Compound & Symmetry & Case & Method & Remark & Result \\
\hline
InCuSeS & #9 & ordered, space group P1, 67% unlike pairs & DFT-HSE06 & doubtful: it includes the strain energy of another functional's geometry & relative energy vs. Cc ordering 0.006 meV per atom \\
MoIn$_{2}$O$_{6}$ & #121 & - & DFT (LDA) & - & formation energy -2.02 eV/atom \\
AlIrTaLi & #216 & - & DFT-r2SCAN & - & formation energy -0.75 eV/atom \\
RhAs & Pnma & -0.8% uniaxial strain along [001] & DFT-PBEsol & - & density of states within about 0.2 eV of the Fermi energy 0.474 states/eV per atom; E$_{strained}$ − E$_{unstrained}$ 0.486 meV per atom; uniaxial stress (tension positive) -1.225 GPa \\
RuHf$_{2}$Ge & #11 & - & DFT-r2SCAN & - & density 11.98 g cm⁻³; nearest-neighbor distance averaged over all atoms 2.702 Å; lattice constant a 5.411 Å; unit-cell parameter b 4.155 Å; cell parameter along the c axis 7.008 Å; lattice angle β of the conventional cell 111.0 ° \\
Al$_{2}$Co$_{3}$Ti$_{3}$ & #155 & - & MACE-MPA-0 (machine-learned potential) & - & V/N 13.7 Å³/atom \\
PbB$_{2}$ZrO$_{6}$ & #148 & - & DFT-HSE06 & - & formation energy -2.63 eV/atom \\
AlNiCu & #156 & - & DFT (LDA) & - & V/N 11.8 Å³/atom \\
C31H16Br2N9 & P-1 & at 3 GPa & r2SCAN+D3(BJ) & without LO-TO splitting & highest-frequency Γ mode without LO–TO splitting 3324 cm⁻¹ \\
W$_{2}$MoSe$_{3}$Te$_{3}$ & #156 & - & PBEsol+DMFT & - & maximum long-time d-shell magnetic moment in the paramagnetic phase 0.127 Bohr magnetons; largest instantaneous d-shell magnetic moment 1.816 Bohr magnetons; ratio of the quasiparticle effective mass to the band mass 1.051 \\
NiPt$_{2}$Zr$_{3}$Ge$_{3}$ & #156 & (11-20) biaxial strain, ε = -0.5% & PET-OMAD-S (machine-learned potential) & - & V/N 18.3 Å³/atom \\
Cd$_{2}$LaSrSi$_{2}$ & #51 & - & SevenNet-l3i5 (machine-learned potential) & - & VRH shear modulus G 20.72 GPa; Hill Young's modulus E$_{H}$ 53.93 GPa; Poisson's ratio (Voigt–Reuss–Hill average) 0.301; longitudinal sound speed in the polycrystalline material 3.652 km/s; S-wave velocity of the polycrystalline material 1.949 km/s; Debye characteristic temperature from elastic data 219.5 K \\